Simulation summary

## SrCaZr2O6 (I-42m, #121)
TPSS results
remark: doubtful: it includes the strain energy of another functional's geometry
energy of mixing from SrZrO3 and CaZrO3 in the I4/mcm structure: -0.611 meV/atom

## Sr3CaZr4O12 (P-42m, #111)
TPSS results
remark: doubtful: it includes the strain energy of another functional's geometry
energy of mixing from SrZrO3 and CaZrO3 in the I4/mcm structure: 2.445 meV/atom